Simulation summary

- CuZnI3Br (P1, triclinic): HSE06+D3(BJ) near-Fermi-level density of states (DOS, window half-width ≈ 0.2 eV) 0.402 states/eV per atom
- VRu3 (Pm-3m, cubic): HSE near-Fermi-level density of states (DOS, window half-width ≈ 0.2 eV) 0.853 states/eV per atom, Fermi-surface average of vF 5.868 10⁵ m/s, Hill shear modulus 166.8 GPa, Hill-averaged Young's modulus 426.9 GPa, elastic constant C11 483.1 GPa, elastic constant C12 241.9 GPa
- CoPd7 (I4/mmm, tetragonal): HSE near-Fermi-level density of states (DOS, window half-width ≈ 0.2 eV) 0.480 states/eV per atom, near-EF spin polarization -54.21 %, largest single-site spin moment (m_max) 2.579 μB
- Ti2MoPd (Fm-3m, cubic): MS2 near-Fermi-level density of states (DOS, window half-width ≈ 0.2 eV) 0.417 states/eV per atom, Fermi-surface average of vF 3.584 10⁵ m/s